DFT results

We ran PBE0-D3(BJ) on the gas-phase reaction Bi(nPr)Cl2 → BiCl2 + nPr and found that its R(Bi-C_LG) in the reactant, LG = leaving group is 2.249 Å, its total Wiberg-Mayer bond order to the dissociating ligand is 0.92, its relaxed bond stiffness (inverse compliance) of the bond being cleaved is 172 N/m, its q_Bader(LG), reactant (LG = leaving group) is -0.22 e and its electronic dissociation energy to unrelaxed fragments is 246 kJ mol⁻¹.
We ran PBE0-D3(BJ) on the gas-phase reaction BiPh3 → BiPh2 + Ph and found that its R(Bi-C_LG) in the reactant, LG = leaving group is 2.240 Å, its total Wiberg-Mayer bond order to the dissociating ligand is 0.90, its relaxed bond stiffness (inverse compliance) of the bond being cleaved is 192 N/m, its q_Bader(LG), reactant (LG = leaving group) is -0.34 e and its electronic dissociation energy to unrelaxed fragments is 279 kJ mol⁻¹.